First-principles data

* WMoGa (I4mm, no. 107): PET-OMat-S (machine-learned potential) (remark: without LO-TO splitting) maximum zone-center phonon frequency (no LO-TO splitting) 230 cm-1
* SnPb5Se6 (P-31m, no. 162): GFN1-xTB (tight binding) (remark: without LO-TO splitting) maximum zone-center phonon frequency (no LO-TO splitting) 189 cm-1